First-principles data

4H-SiC (space group P6₃mc) in which O replaces 2.78% of the C atoms (1.3×10²¹ cm⁻³), periodic array of neutral dopants, site beside 4 Si (quasi-cubic), at the undoped r2SCAN lattice, second-lowest competing form, site symmetry m | r2SCAN (remark: not checked against measurements) | energy relative to the preferred form with site symmetry m 0.13 eV | mean bond distance between the oxygen atom and its first neighbours 2.015 Å | d_min(O–NN) 1.787 Å | longest bond distance from O to its first coordination shell 2.593 Å | displacement of the O atom from its ideal lattice site 0.53 Å
Ce-doped ZnO (P63mc, 2.78% of Zn sites substituted, 1.2×10²¹ cm⁻³), periodic array of neutral dopants, at the undoped r2SCAN lattice, lowest competing form, site symmetry 3m | r2SCAN (remark: not checked against measurements) | energy relative to the preferred form with site symmetry m 0.04 eV | mean bond distance between the cerium atom and its first neighbours 2.216 Å | d_min(Ce–NN) 2.206 Å | longest bond distance from Ce to its first coordination shell 2.246 Å | displacement of the Ce atom from its ideal lattice site 0.01 Å | net magnetic moment per dopant 0.94 μB